DFT-r2SCAN gives an O atom (neighbours In at 2.09 Å (which has 4 O), Zn at 2.13 Å (5 O), In at 2.14 Å (4 O), Zn at 2.15 Å (4 O); 3.6 Å from the defect) at an O vacancy (charge +1; the missing O was bonded to 1 In, 1 Ga and 1 Zn; nearest metals In at 1.8 Å, Zn at 2.1 Å, Ga at 2.8 Å, In at 3.0 Å and Ga at 3.3 Å) in InGaZnO₄ (amorphous, low density, 5.24 g/cm³) (remark: not checked against measurements; a learned potential made the glass; this form is never the stable one in HSE06) a ¹⁷O Fermi contact term of -55.9 MHz, a principal ¹⁷O hyperfine coupling constant of smallest magnitude of -45.4 MHz, a principal ¹⁷O hyperfine coupling constant of intermediate magnitude of -45.8 MHz and a ¹⁷O HFC tensor principal value of greatest magnitude of -76.4 MHz.